| Crystal | Symmetry | System | Theory | Remark | Result |
|---|---|---|---|---|---|
| Nb1 Ru3 Ti2 | P4/mmm | substitutional palladium on the ruthenium site (Pd<sub>Ru</sub>) (site 3 of 4), 8.33% Pd | r2SCAN | - | a 3.069 Å; lattice constant c 19.04 Å; avg. dopant–NN distance (8 neighbors) 2.691 Å; ΔV<sub>atom</sub>/V<sub>atom</sub> 0.664 % |
| V3N2 | R-3c | - | HSE06 | - | DOS near E<sub>F</sub> (about ±0.2 eV) 0.491 states/eV per atom |
| chalcopyrite AgAlS2 | I-42d | Pt substituting for Al, 1 in 10 | r2SCAN | - | substitution energy 4.53 eV |
| CuSbSnS4 | Imma | Hg substituting for Sb, 1 in 4 | r2SCAN | - | DOS near E<sub>F</sub> (about ±0.4 eV) 0.222 states/eV per atom |
| ordered CuIn<sub>0.5</sub>Ga<sub>0.5</sub>S<sub>2</sub> | I-42m | substitutional silver on the copper site (Ag<sub>Cu</sub>), 12.5% Ag | evGW@r2SCAN | - | calculated largest energy gap near the Fermi level 0.797 eV; calculated ε(lowest unoccupied) − ε(highest occupied) 0.797 eV |
| TiAl7 | P2/m | - | r2SCAN | - | DOS near E<sub>F</sub> (about ±0.4 eV) 0.448 states/eV per atom |
| C1 Ge1 Si2 | Cm | (010) surface plane, 10.0 Å film | r2SCAN | - | E<sub>vac</sub> − E<sub>VBM</sub> 4.86 eV |
| Co3 Mn4 Ru1 | Pmmm | substitutional silver on the ruthenium site (Ag<sub>Ru</sub>), 1 in 4 | r2SCAN | - | substitution energy 0.87 eV |
| Sc5Pd2As | Fmmm | neutral As vacancy, 32-atom cell | rMS-RPBEl | - | DOS near E<sub>F</sub> (about ±0.4 eV) 0.906 states/eV per atom |
| Ba2 Se3 Zn1 | Pnma | neutral native selenium interstitial (Se<sub>i</sub>), 48-atom cell, from the pure elements | mBEEF | doubtful: it includes the strain energy of another functional's geometry | E<sub>f</sub> 1.52 eV |
| ordered TiMo<sub>4</sub>Ge<sub>1.5</sub>Si<sub>1.5</sub> | P1 | - | TM | - | DOS near E<sub>F</sub> (about ±0.4 eV) 0.583 states/eV per atom |
| Ir1 Mg3 Y3 Zn2 | P-62m | (10-10) surface plane, 6.2 Å film | r2SCAN+SOC | - | calculated band gap 0.00 eV |